First-principles data

crystal & system & method & remark & result \\
\hline
pristine (111) facet of Ir & ordered monolayer of the phosphonic acid C10H6F17O3P (R-PO(OH)2 → RPO3H* + ½ H2, R = 1H,1H,2H,2H-perfluorodecyl), molecules packed at 2.24 per nm², 1 to a cell & rev-vdW-DF2 & - & number of gauche bonds in the tails 0 per cell; mean number of bonds to the surface 2 per molecule; mean bond length from the molecule's O to the surface's Ir 2.12 Å \\
pristine (10-10) face of AlN & ordered monolayer of the amine C10H6F17N (R-NH2 → RNH2*, R = 1H,1H,2H,2H-perfluorodecyl), molecules packed at 3.24 per nm², 1 to a cell & rev-vdW-DF2 & protons moved, so the layer isn't quite the equation's product & number of gauche bonds in the tails 0 per cell; mean number of bonds to the surface 2 per molecule; mean bond length from the molecule's N to the surface's Al 2.08 Å \\
H-terminated Ge(111) (one H per surface Ge atom) & ordered monolayer of the alkyne C12H5F17 (Ge-H* + R-C≡CH → Ge-CH=CHR*, R = 1H,1H,2H,2H-perfluorodecyl), molecules packed at 2.89 per nm², 2 to a cell & rev-vdW-DF2 & - & number of gauche bonds in the tails 0 per cell; mean number of bonds to the surface 1 per molecule; mean bond length from the molecule's C to the surface's Ge 1.96 Å \\
hydroxylated monoclinic-phase HfO2 (001), bridging OH density 7.6 per nm² & ordered monolayer of the silanetriol C18H40O3Si (O-H* + R-Si(OH)3 → O-Si(OH)2R* + H2O, R = octadecyl), molecules packed at 3.79 per nm², 1 to a cell & rev-vdW-DF2 & the silanes aren't cross-linked & number of gauche bonds in the tails 0 per cell; mean number of bonds to the surface 3 per molecule; mean bond length from the molecule's Si to the surface's O 1.80 Å; bond length from the molecule's O to the surface's Hf 2.25 Å \\
pristine (111) facet of Al & ordered monolayer of the carboxylic acid C11H5F17O2 (R-COOH → RCOO* + ½ H2, R = 1H,1H,2H,2H-perfluorodecyl), molecules packed at 2.9 per nm², 1 to a cell & rev-vdW-DF2 & - & number of gauche bonds in the tails 0 per cell; mean number of bonds to the surface 2 per molecule; mean bond length from the molecule's O to the surface's Al 1.92 Å \\
pristine (110) facet of Ta & ordered monolayer of the alcohol C18H38O (R-OH → RO* + ½ H2, R = octadecyl), molecules packed at 3.72 per nm², 2 to a cell & rev-vdW-DF2 & - & number of gauche bonds in the tails 0 per cell; mean number of bonds to the surface 3 per molecule; mean bond length from the molecule's O to the surface's Ta 2.23 Å \\
bare TiO2(110) in the rutile structure & ordered monolayer of the thiol C11H22S (R-SH → RS* + H*, R = undec-10-enyl, H* on a surface anion), molecules packed at 2.61 per nm², 1 to a cell & rev-vdW-DF2 & sensitive to the slab's thickness; protons moved, so the layer isn't quite the equation's product & number of gauche bonds in the tails 0 per cell; mean number of bonds to the surface 1 per molecule; bond length from the molecule's S to the surface's Ti 2.69 Å \\
bare GeO2(110) in the rutile structure & ordered monolayer of the amine C18H39N (R-NH2 → RNH2*, R = octadecyl), molecules packed at 4.2 per nm², 3 to a cell & rev-vdW-DF2 & sensitive to the slab's thickness; not every molecule is bonded to the surface & number of gauche bonds in the tails 0 per cell; mean number of bonds to the surface 0.67 per molecule; mean bond length from the molecule's N to the surface's Ge 2.08 Å \\
pristine (110) facet of Cu & ordered monolayer of the phosphonic acid C8H19O3P (R-PO(OH)2 → RPO3H* + ½ H2, R = octyl), molecules packed at 3.72 per nm², 1 to a cell & rev-vdW-DF2 & - & number of gauche bonds in the tails 0 per cell; mean number of bonds to the surface 3 per molecule; mean bond length from the molecule's O to the surface's Cu 2.06 Å \\
pristine (111) facet of Ag & ordered monolayer of the phosphonic acid C18H39O3P (R-PO(OH)2 → RPO3* + H2, R = octadecyl), molecules packed at 4.63 per nm², 1 to a cell & rev-vdW-DF2 & - & number of gauche bonds in the tails 0 per cell; mean number of bonds to the surface 7 per molecule; mean bond length from the molecule's O to the surface's Ag 2.40 Å \\
pristine (0001) facet of Ti & ordered monolayer of the carboxylic acid C13H26O2 (R-COOH → RCOO* + ½ H2, R = dodecyl), molecules packed at 3.85 per nm², 2 to a cell & rev-vdW-DF2 & r2SCAN+rVV10's magnetism here may be an artefact; a carboxylate has bent over, and binds through its carbon too; without spin, though the layer may be magnetic & number of gauche bonds in the tails 0 per cell; mean number of bonds to the surface 9 per molecule; mean bond length from the molecule's O to the surface's Ti 2.13 Å; mean bond length from the molecule's C to the surface's Ti 2.38 Å \\